Simulation summary

With optB88-vdW//rev-vdW-DF2, we obtain for SiCl4 adsorbed on Si-terminated tetragonal MoSi2(112) precovered with 16.9 Si per nm² (1.24 nm² cell) (remark: the same calculation in rev-vdW-DF2 missed its lab check on clean surfaces; the surface itself rearranges; the layer rearranges into a lower form than its reference; the layer has a lower arrangement that the search missed) a surface binding energy of the adsorbate, Eb (negative if bound) of -0.58 eV and a ΔΔE_ads vs. clean surface (positive = weaker binding) of -0.07 eV.
With RPBE//rev-vdW-DF2, we obtain for Ni(tmeda)Cl2 adsorbed on Ni/Si-terminated NiSi(111) precovered with 3.9 I per nm² (1.54 nm² cell, tmeda: tetramethylethylenediamine) (remark: the same calculation in rev-vdW-DF2 missed its lab check on clean surfaces; may be bound too weakly, as this method favours another spin) a surface binding energy of the adsorbate, Eb (negative if bound) of 0.45 eV.
Calculations on H₂ on NiSi₂(111) with Si termination and an Cl precoverage of 9.5 per nm² (supercell area of 1.15 nm²) with r2SCAN+rVV10//rev-vdW-DF2 (remark: the same calculation in rev-vdW-DF2 missed its lab check on clean surfaces; the surface itself rearranges) yield a surface binding energy of the adsorbate, Eb (negative if bound) of -0.04 eV and a ΔΔE_ads vs. clean surface (positive = weaker binding) of 0.00 eV.
Calculations on NH₂/α-quartz SiO₂(101̄0) with 7.6 vicinal Si–OH groups per nm² (adsorbed as the whole molecule, 0.76 per square nanometre) with r2SCAN+rVV10 (remark: this method missed its lab check) yield an adsorption energy, negative when adsorption is favourable of -0.57 eV.